Simulation summary

| Compound | System | Functional | Remark | Result |
|---|---|---|---|---|
| atomic H adsorbate on non-crystalline Al₂O₃ with 7.2 OH per nm² | coverage 0.90 per nm² | r²SCAN+rVV10 | a self-trapped state could be lower; one small patch, and a learned potential made the glass; the surface is metastable, as it has a lower form; a bond of the surface opens | d_min(H_ads-O_surf) 0.98 Å |
| Ag at the Σ11 (113)[1-10] symmetric tilt grain boundary in fcc Cu | 1.18 solute atoms per nm² | DFT (PBEsol) | the same calculation in r2SCAN missed its lab check | strongest-binding-site segregation energy, relative to the most stable site in bulk Cu (negative if bound) -0.25 eV |